Computed values

| compound | case | functional | remark | core-level Si 2p binding-energy shift (relative to the mean line inside the Si) [eV] |
|---|---|---|---|---|
| Si(110)–SiO2 interface model 2 | Si atom (bonded to 3 O at 1.61 to 1.62 Å and 1 Si at 2.29 Å; 0.5 Å into the Si from the interface) in a stack | r²SCAN ΔSCF on HSE06 geometries | atoms' shifts narrowly missed their lab check; one small model of the interface; the frozen core made Si's shifts 12% too large in test molecules | 2.17 |